pair of neutral Re and Hg atoms in vacuum, pair energy minus the sum of the isolated-atom energies, lowest state found; scalar-relativistic PBE0 (remark: not checked against measurements); interatomic potential at 1 Å: 333.6 eV; interatomic potential at 1.1 Å: 210.4 eV
GaP (001) (clean, 2x4 mixed-dimer reconstruction), reaction SiH4(g) → SiH3* + H* (dissociative adsorption; SiH3 goes to the P atom and H to the Ga atom) at the two atoms of one dimer (bare Ga and bare P), cell cross-section 2.36 nm² parallel to the surface; transition-state theory on ωB97M-V//r2SCAN+rVV10 (remark: r2SCAN+rVV10 missed its lab check on barriers); log10 of the reaction rate per free site in s⁻¹ from the gas at 1 Torr and 400 °C: -1.7; log10 of the reaction rate per free site in s⁻¹ from the gas at 1 Torr and 550 °C: -0.8; log10 of the reaction rate per free site in s⁻¹ from the gas at 1 Torr and 700 °C: -0.2; log10 k_ads→TS (k in s⁻¹) at 400 °C: 5.9
aqueous equilibrium [Pb(H2O)6]²⁺ + C2H4O7P2⁴⁻ ⇌ [Pb(C2H4O7P2)(H2O)]²⁻ + 5 H2O, ligand, in any protonation state: 1-hydroxyethane-1,1-diphosphonate; ωB97M-V/C-PCM//B3LYP-D4 with no outer waters (remark: the same calculation in ωB97M-V/SMD missed its lab check); decadic logarithm of the complexation constant at 25 °C: 50.5
Si2N2O (Cmc21), N on O's site next to a vacancy of O, charge 0, spin 1/2, about Cs symmetry, nucleus: Si with 1 O at 1.63 Å and 3 N at 1.72 Å, 4.16 Å from the atom with the most spin, mean of 2 alike; DD-PBE0 on HSE06 geometries; Voronoi spin population of the atom: 0.004 electrons
AlN (wurtzite), Be content 8.33% and Si content 8.33% of cation sites, no applied stress, one SQS realization with cell contents Al₄₀Be₄Si₄N₄₈; PBEsol (remark: the same calculation in r2SCAN+rVV10 missed its lab check); high-frequency relative permittivity ε∞ perpendicular to c: 4.60; high-frequency dielectric constant parallel to the c axis: 4.85
sapphire (Al2O3), bismuth replacing aluminum; HSE06; max. stable charge state q: 2 e; minimum stable charge q_min: -2 e
wurtzite GaN (P6₃mc, hexagonal), oxygen interstitial (Oᵢ), charge state +1, 1 unpaired electron; PBEsol (remark: from a small supercell, whose images affect the defect strongly); shortest O–N interatomic distance: 1.35 Å; bond-stretching force constant k between O and its nearest N neighbor: 33.5 eV/Å²; shortest O–Ga interatomic distance: 1.93 Å; bond-stretching force constant k between O and its nearest Ga neighbor: 6.3 eV/Å²; d(O–Ga) for the 2nd closest Ga atom: 1.94 Å; radial O–Ga force constant kr (2nd closest neighbouring Ga atom): 5.8 eV/Å²
the reaction WCl5* → WCl4* + Cl* on Si-terminated tetragonal WSi2(112) precovered with 14.5 Si per nm², 1.24 nm² cell; harmonic transition-state theory on r2SCAN+rVV10//rev-vdW-DF2 (remark: the same calculation in rev-vdW-DF2 missed its lab check on clean surfaces' barriers; the search may have missed a lower arrangement of the layer); log10(kf/s⁻¹) at 200 °C: 10.2; log10(kf/s⁻¹) at 300 °C: 10.6; log10(kf/s⁻¹) at 400 °C: 11.0; log10 of the fraction of gas-phase collisions with the surface that lead to reaction at 300 °C: 0.0
TiO₂ in the rutile structure with Al on 2 of the Ti sites and 1 O site left vacant in 8 formula units, lowest-energy configuration found, (001) film under +2% biaxial strain, space group Cm; DD-PBE0 on r2SCAN+rVV10 geometries (remark: not checked against measurements); calculated bandgap energy: 3.81 eV
w-AlN, phosphorus-on-aluminum substitution (P_Al); HSE06 (remark: a charge may not be stable; the host's gap may be too narrow); trap level Et − Ev (−2/−4): 5.53 eV; trap depth Ec − Et (−2/−4): 0.07 eV
threefold-coordinated Si atom bonded to two Ge and one Si close to the interface between a HfO₂/SiO₂ bilayer and Si₀.₇₅Ge₀.₂₅(001) epitaxially strained to Si, 0.6 Å into the Si0.75Ge0.25 from interface 4, the lower (001) face of Si0.75Ge0.25 against SiO2, total charge +1, reaction: Si-H → bare Si + H in a nearby bond; HISS (remark: one path at one site in one model; the same calculation in HSE06 missed its lab check); activation energy of the reverse reaction: 0.83 eV
Al(CH3CH(CH2)CH3)Cp adsorbed on Al/Sc-terminated Al3Sc(111); rev-vdW-DF2 (remark: this method missed its lab check); formation energy referenced to solid Al and gas-phase CH₄ and H₂: 7.11 eV
pristine Al(111), O atom (bonded to H, and to 3 Al of the surface) of intact adsorbed OH, adsorption density 0.91 nm⁻²; r2SCAN ΔSCF on r2SCAN+rVV10 geometries (remark: its lab check passed, but had no case like this); binding energy of the O 1s photoemission line (zero at the Fermi level, calibrated using one measured line): 533.18 eV
H-adsorbed Si(111) (θ = 7.8 H/nm², clean starting surface: 2×2 with adatoms and rest atoms), simulation cell with a 1.53 nm² cross-section parallel to the surface; r2SCAN+rVV10 (remark: a rebuilt layer, which a real surface needn't reach; from a provisional projection); mean H-Si ICOHP for added H bonded to 1 Si: -6.06 eV; average H–Si ICOBI of added H atoms coordinated to 1 Si: 0.94
pair of neutral Ne and In atoms in vacuum, pair energy minus the sum of the isolated-atom energies, lowest state found; scalar-relativistic ωB97M-V (remark: not checked against measurements); interatomic potential at 3 Å: 0.018 eV
Pca2_1 Hf₀.₅Zr₀.₅O₂:(Gd,Si) with 6.25% Gd and 3.12% Si on the cation sublattice and 1.56% charge-compensating V_O on the O sublattice, fully relaxed, one Zr₁₅Hf₁₄Gd₂SiO₆₃ SQS, uniform shift-across (SA) switching path through Pbcm, O passing through the cation planes; r2SCAN+rVV10 (remark: this method missed its lab check; real films switch at far lower fields); intrinsic coercive field for forward switching, from the steepest slope of the energy path: 18.8 MV/cm; intrinsic coercive field from the maximum slope of the switching path, backward: 23.1 MV/cm
SiO₂/4H-SiC (polar faces), C atom (bonded to 1 H at 1.11 Å and 3 Si at 1.90 to 1.91 Å; bonded to the added H; 3.6 Å into the 4H-SiC from the interface at the Si face (0001) of 4H-SiC) at interstitial H (charge +1; 4.5 Å into the 4H-SiC from the interface at the Si face (0001) of 4H-SiC) in a stack; HSE06 ΔSCF (remark: atoms' shifts narrowly missed their lab check; one small model of the interface); C 1s CLS vs. the same atom with the defect absent: 1.20 eV
hexagonal Laves phase ScOs₂, r2SCAN-relaxed structure; PBEsol; average carrier speed at the Fermi level: 3.51 ×10⁵ m/s
one Nb atom on a free-standing graphene membrane from which one C atom has been removed, adsorbed state, relaxed; r2SCAN+rVV10; electrons lost by Nb according to Bader charge analysis: 1.47 e; Hirshfeld-partitioned spin magnetization on Nb: 0.82 μB; net magnetic moment (spin): 1 μB; r_min(Nb–C): 1.98 Å
polar dissociation of an isolated WOS₂ molecule to WS₂⁺ and O⁻ by electron impact; PBE0-D3(BJ)//ωB97X-D3(BJ) (remark: not checked against measurements); 0 K thermochemical limit for the reaction: 13.07 eV
Cu₃Al (Pmmn, orthorhombic), copper monovacancy (V_Cu), C2v site of multiplicity 2, twofold axis along c, lattice parameter a smaller than b; RPBE + dilute-defect thermodynamics with r2SCAN vibrations (remark: the same calculation in r2SCAN missed its lab check on diffusion in compounds); log10 of the equilibrium defect concentration per lattice site at 400 °C in the stoichiometric crystal: -6.9; log10 of the equilibrium defect concentration per lattice site at 400 °C with 0.2 at.% excess Al: -6.8; log10 of the equilibrium defect concentration per lattice site at 400 °C with 0.2 at.% excess Cu: -6.9
t-HfO₂:Al (P42/nmc) with 6.25% Al on the cation sublattice and 1.56% charge-compensating V_O on the O sublattice, Hf₃₀Al₂O₆₃ SQS supercell, one configuration, matched to the polar phase's (001) plane at +1% biaxial strain, own lowest-energy orientation; HSE06 on r2SCAN+rVV10 geometries (remark: not checked against measurements; the tetragonal cell is distorted, and is tetragonal only on average); calculated bandgap energy (counting any defect levels): 5.90 eV
planar-constrained hexagonal h-Al₀.₇₅Sc₀.₂₅N with 8.33% of the cations replaced by Lu, no applied stress, one SQS realization with cell contents Al₃₂Sc₁₂Lu₄N₄₈; LDA (remark: not checked against measurements); cell length a: 3.423 Å; lattice constant c: 4.265 Å
amorphous In-Ga-Zn oxide (In:Ga:Zn = 2:2:1), O atom (bonded to 2 Ga and 1 Zn at 1.85 to 2.00 Å), defect-free, quenched sample 1; LAK on r2SCAN geometries (remark: such values missed their lab check; a learned potential made the glass); ¹⁷O C_Q: 4.81 MHz